DFT results

- NiCu (space group Pm-3m): LDA atomic volume 10.5 Å3/atom
- NbCoMo4 (space group Cmm2), +1.6% biaxial strain parallel to (001): PET-MAD-S 1.6 (machine-learned potential) atomic volume 15.4 Å3/atom
- CdZn3Se4 (space group P-4m2), -0.75% biaxial strain parallel to (110): PBEsol+U atomic volume 23.3 Å3/atom
- Ta2W2S7Se (space group P3m1): rVV10 atomic volume 19.7 Å3/atom
- Ta2Mo2Se5Te3 (space group P3m1): r²SCAN+rVV10 atomic volume 23.3 Å3/atom
- Sn3Si7 (space group I-4m2): r2SCAN atomic volume 24.0 Å3/atom
- Sn3SSe2 (space group C2/m): PBEsol atomic volume 25.4 Å3/atom
- HgGaAlTeSe3 (space group P1): PBEsol atomic volume 26.9 Å3/atom
- Ca2AuBi (space group Fm-3m), -1.5% biaxial strain parallel to (001): SOGGA atomic volume 25.4 Å3/atom
- GaAlTe3 (space group Cmc2_1): rVV10 atomic volume 30.4 Å3/atom
- PtNiAl2 (space group Fm-3m): PBEsol atomic volume 13.1 Å3/atom
- LaBiAl2O6 (space group Imm2): LDA atomic volume 10.6 Å3/atom
- SrSn2S3 (space group I4/mmm): HSE06 atomic volume 25.6 Å3/atom
- CoSi2Al6 (space group P-62m): LDA atomic volume 14.9 Å3/atom
- NaAgYInI6 (space group R3): PET-OMat-S (machine-learned potential) atomic volume 41.0 Å3/atom
- Sr2Li2HfSe5 (space group C2/m): PET-OMAD-S (machine-learned potential) atomic volume 23.7 Å3/atom
- Zr3S3Se2Te (space group Cm), -0.75% biaxial strain in the (001) plane: r²SCAN+D3(BJ) atomic volume 25.1 Å3/atom
- MgSn4SeTe4 (space group I4mm): HISS atomic volume 30.1 Å3/atom
- Sn3Cu2In (space group P-6m2): r²SCAN+SOC atomic volume 21.7 Å3/atom
- MgZnO2 (space group R3m), pressurized to 5 GPa: WC atomic volume 11.6 Å3/atom
- TaNbCo2Si2 (space group P-4m2), +0.75% biaxial strain parallel to (001): r²SCAN+rVV10 atomic volume 14.7 Å3/atom
- ZrTaNb2 (space group Fm-3m): optB88-vdW atomic volume 19.0 Å3/atom
- ScGaAl2N4 (space group P2/m): LDA atomic volume 9.0 Å3/atom
- Lu3InS6 (space group R3): PBEsol atomic volume 22.8 Å3/atom